Calculated properties

Q: What does r2SCAN+D3(BJ)-ATM give for the (1 1 0) TiRu$_{3}$P$_{2}$ surface (Pmc2$_{1}$) (t$_{film}$ = 9.8 Å)?
A: The calculated energy gap is 0.00 eV.

Task: estimate the DFT-PBEsol result for neutral antisite Cu on the Pd sublattice (12-fold site) in Pd$_{5}$CuAs (P4/mmm) (28 atoms/cell).
Answer: DOS within ~0.4 eV of E$_{F}$ 0.566 states/eV per atom

Task: estimate the DFT-r2SCAN result for Sc4BiTe3 (I4/mmm).
Answer: average volume per atom 26.0 Å^3/atom

Q: What does vdW-DF-cx give for Ga incorporated on the Si sublattice in Sr$_{2}$SiO$_{4}$ (Fddd) (1 out of 6)?
A: The total spin moment per cell is 0.972 μ_B and the maximum atom-resolved spin moment is 0.124 μ_B.

Q: What does HSE06+D3 give for BaSrBi$_{4}$O$_{8}$ (Cm) (remark: doubtful: it relaxed to a cell whose proportions differ from the given one's by over 8%)?
A: The average volume per atom is 20.0 Å^3/atom.

Q: What does DFT-r2SCAN give for Sn substituting for Ga in V6PtGa (Pm-3) (1 in 4)?
A: The energy of substitution is 0.87 eV.

Task: estimate the DFT-HSE06 result for a neutral Ba monovacancy (site 2 of 2) in Ba$_{3}$Ti$_{2}$PbO$_{9}$ (P-3m1) (vs. pure elements, 30 atoms/cell) (remark: doubtful: it includes the strain energy of another functional's geometry).
Answer: formation energy E$_{f}$ 10.51 eV

Q: What does SOGGA give for Cs2KRbIn4O4 (P1)?
A: The ΔH$_{f}$ is -1.07 eV per atom.

Task: estimate the DFT-r2SCAN result for the (110) surface of Nb5Ru3 (P4/mmm) (4.5 Å film).
Answer: DOS within ~0.2 eV of E$_{F}$ 1.159 states/eV per atom

Task: estimate the DFT-HSE06 result for a neutral S monovacancy (site 5 of 5) in a sheet of WMo$_{2}$S$_{5}$Te (27 atoms/cell).
Answer: height difference Δz between the highest and lowest atoms 3.551 Å, mean outward relaxation of the nearest neighbours around the defect -0.021 Å and maximum host-atom displacement Δr$_{max}$ 0.076 Å

Task: estimate the PET-MAD-S 1.6 (machine-learned potential) result for Na$_{4}$LiI$_{5}$ (Immm).
Answer: lowest optical phonon frequency at Γ (imaginary shown as negative) -75.51 cm^-1

Q: What does DFT-PBEsol give for a neutral C interstitial in KNbO$_{3}$ (Amm2) (vs. pure elements, 30 atoms/cell)?
A: The formation energy E$_{f}$ is 4.82 eV.

Task: estimate the DFT (LDA) result for the (100) surface of matlockite-type BaFI (P4/nmm) (13.8 Å film).
Answer: calculated energy gap 3.67 eV

Q: What does vdW-DF3-opt2 give for SrYCuSTe$_{2}$ (Cmcm)?
A: The calculated energy gap is 0.56 eV.

Task: estimate the r2SCAN+D3(BJ) result for a neutral Cu interstitial in NbCl$_{3}$Br (C2/m) (30 atoms/cell).
Answer: maximum host-atom displacement Δr$_{max}$ 0.109 Å

Q: What does PET-OMat-S (machine-learned potential) give for the (11-20) surface of PtAgCu5Al (R3m) (8.3 Å film)?
A: The specific surface energy is 1.27 J/m^2.

Q: What does HISS give for the (0001) MnFe$_{2}$Ni$_{2}$ surface (R-3m) (t$_{film}$ = 4.0 Å) (remark: doubtful: the cells may be in different spin or electronic states, so their differences needn't come from the stated change)?
A: The magnetization M is 2.60 μB per atom.

Q: What does DFT (LDA) give for the (001) surface of CoCu2Al8 (C2/m) (14.9 Å film)?
A: The DOS within ~0.2 eV of E$_{F}$ is 0.353 states/eV per atom.

Task: estimate the DFT-r2SCAN result for a neutral Ge vacancy (site 1 of 2) in Zr2Ge (P31m) (27-atom cell, Ge-rich).
Answer: formation energy E$_{f}$ 3.65 eV

Q: What does HLE17 give for CaNb$_{2}$O$_{6}$ (C2/m)?
A: The electron band mass is 1.34 m0.

Task: estimate the DFT-PBEsol result for Se incorporated on the Sb sublattice in CsSnSb (P3m1) (1 out of 9) (remark: doubtful).
Answer: energy of substitution -0.28 eV

Q: What does optB88-vdW give for a (101)-cut slab of W$_{2}$Cr (t$_{film}$ ≈ 12 Å, surface ∥ parent {310}_cubic)?
A: The work function is 4.09 eV.

Task: estimate the HSE06+D3(BJ) result for a neutral H monovacancy (site 3 of 3) in LiH$_{3}$NI (P2$_{1}$) (24 atoms/cell) (remark: doubtful).
Answer: calculated maximum gap around the Fermi energy 2.547 eV

Q: What does PBEsol+SOC give for a nanosheet of RuInI$_{6}$ (C2) (1 ML)?
A: The magnetization M is 0.12 μB per atom.

Q: What does DFT-HSE06 give for the (001) surface of SrPdIn (Pnma) (16.9 Å film) (remark: doubtful: it includes the strain energy of another functional's geometry)?
A: The specific surface energy is 0.84 J/m^2.

Task: estimate the DFT-r2SCAN result for Ca$_{2}$Cu$_{3}$Zn (P6$_{3}$/mmc).
Answer: ΔH$_{f}$ -0.13 eV per atom

Task: estimate the OFR2 result for the (1 0 0) SrNi$_{2}$Ga$_{2}$ surface (P4/nmm) (t$_{film}$ = 4.2 Å) (remark: doubtful).
Answer: DOS within ~0.2 eV of E$_{F}$ 0.471 states/eV per atom

Q: What does LAK give for the (100) surface of Ca2MoO5 (C2) (8.6 Å film)?
A: The EA is 2.23 eV.

Q: What does DFT-r2SCAN give for the (110) surface of TiNb2Mo (Fm-3m) (6.8 Å film)?
A: The average nearest-neighbour interatomic distance is 2.736 Å, the film thickness (nucleus to nucleus) is 4.602 Å and the minimum atomic pair distance r$_{min}$ is 2.645 Å.

Task: estimate the DFT-HSE06 result for the (100) surface of Ba2MgBi2 (Cmc21) (5.0 Å film).
Answer: specific surface energy 0.51 J/m^2

Q: What does HSE06+D3(BJ) give for WMoS$_{3}$Se (P-3m1)?
A: The calculated maximum gap around the Fermi energy is 1.128 eV and the calculated gap between the highest occupied and lowest unoccupied levels is 1.128 eV.

Task: estimate the PET-OMat-S (machine-learned potential) result for Sb incorporated on the Ge sublattice in La$_{3}$In$_{4}$Ge (I4/mcm) (1 out of 4).
Answer: energy of substitution -0.83 eV